Pd5Ag (P4/mmm), (101) surface, 10.7 Å film | HISS | computed VBM–CBM gap 0.0 eV
Ca2Mg3Ag (P63/mmc, hexagonal), Pb_Ag, 1 in every 6 substituted | LDA (remark: doubtful: it includes the strain energy of another functional's geometry) | substitution energy E_sub -0.6 eV
Mg3Ir2PtIn3 (P-62m, hexagonal), (10-10) surface plane, t_film = 6.6 Å | TM (remark: doubtful: it includes the strain energy of another functional's geometry) | surface energy 1.5 J/m2
ordered W0.5Mo0.5Ge2 (Cmmm, orthorhombic) | PBEsol | mean atomic volume 15 Å3/atom